First-principles data

We ran DFT-PBE on Sr2HfRuO6 (space group P4/mcc) (+2.4% biaxial strain in the (001) plane) and found that its lattice strain perpendicular to the (001) planes is -1.227 %.